DFT results

According to DFT-r2SCAN, an In atom (with a share of the trapped electrons; neighbours O at 2.11, 2.12, 2.18 and 2.28 Å; nearest metal Zn at 3.07 Å; 2.79 Å from the defect) at interstitial H (charge -1; as a hydroxyl; nearest metals Zn at 2.4 Å, Zn at 2.7 Å, Zn at 2.7 Å, In at 2.8 Å and In at 2.9 Å) in In-Zn-O in the amorphous phase (In:Zn at. ratio 2:1) (remark: not checked against measurements; a learned potential made the glass; it may ionize in a larger cell; metals trap two of the electrons, and in HSE06 such forms are almost never as stable as charge +1; includes a lasting rearrangement of the glass; without the cell's charged background, about 0.2 eV higher per unit of positive charge; with the core hole its sign may differ) has an initial-state indium 1s core-electron binding energy minus its mean value in the film without defects of 0.34 eV and an initial-state In 1s core-level binding energy shift relative to the same atom in the defect-free structure of 0.57 eV.